When RbLiDy2O4 (space group Cmcm) is calculated with hybrid DFT (HSE06) (remark: 4f levels left out), the calculated lowest direct bandgap is 5.11 eV.
We ran DFT (r2SCAN) on Ce2 S6 Ta1 (space group #14) and found that its magnitude of m$_{s}$(Ce) with SOC is 0.56 μB and its total spin magnetization with SOC is 0.97 μB per formula unit.